tetragonal RuIr4 (No. 87), (100) surface, 6.0 Å thick
functional: GGA-PBEsol
work function Φ: 5.2 eV

monoclinic Fe2Pt2PdNi2 (No. 12), (100) surface, 8.1 Å thick
functional: GGA-PBEsol
work function Φ: 4.6 eV

TiCo2Al2 (I4mm), (110) surface, 11.9 Å film
functional: HSE
work function Φ: 4.5 eV

tetragonal FeAu4 (No. 139), (001) surface, 9.9 Å thick
functional: GGA-PBEsol
work function Φ: 5.2 eV

Ca3Ag2 (P4/mbm), (100) surface, 12.0 Å film
functional: DFT-LDA
work function Φ: 3.0 eV

nickel monosilicide (NiSi), (001) film, thickness ~8 Å, Pt replacing the outermost Ni atoms
functional: r²SCAN
work function Φ: 4.8 eV

orthorhombic YIrGe (No. 62), (010) surface, 8.5 Å thick
functional: r²SCAN+SOC
work function Φ: 3.7 eV

La5Au (P4/mmm), (110) surface, 5.3 Å film
functional: r²SCAN
work function Φ: 2.8 eV

SrPtIn (P213), (001) surface, 7.0 Å film
functional: GGA-PBEsol
work function Φ: 3.8 eV

YNiCu, (110) film, about 9 Å thick (on the ordered crystal's own axes)
functional: GGA-PBEsol
work function Φ: 3.2 eV

PdAu3In2 (C2/m), (001) surface, 8.9 Å film
functional: r²SCAN
work function Φ: 4.3 eV

hexagonal ordered Hf0.5Zr0.5Sb0.5As0.5 (No. 187), (11-20) surface, 3.9 Å thick
functional: GGA-PBEsol
work function Φ: 4.6 eV

orthorhombic SrMg2Pt (No. 63), (001) surface, 8.1 Å thick
functional: vdW-DF-C09
work function Φ: 2.6 eV

orthorhombic Mg2YNi (No. 63), (110) surface, 11.1 Å thick
functional: HSE
work function Φ: 3.5 eV

monoclinic Hf2TiC2 (No. 12), (001) surface, 11.7 Å thick
functional: HSE
work function Φ: 2.7 eV

ScZrIn (I4mm), (100) surface, 6.6 Å film
functional: GGA-PBEsol
work function Φ: 3.5 eV